DFT results

With r2SCAN on HSE06 geometries, we obtain for the vacancy-Mg pair (V_Al–Mg_Al) in AlN (charge -1, spin 3/2, about Cs symmetry) a net spin magnetization summed over all Al sites of 0.01 electrons, a net spin magnetization summed over all Mg sites of 0.00 electrons and a net spin magnetization summed over all N sites of 2.99 electrons.

With HSE, we obtain for the vacancy-Ga pair (V_Al–Ga_Al) in alpha-Al2O3 [No. 167] (charge -1, spin 1, about C1 symmetry) a net spin magnetization summed over all Al sites of -0.04 electrons, a net spin magnetization summed over all Ga sites of 0.00 electrons and a net spin magnetization summed over all O sites of 2.04 electrons.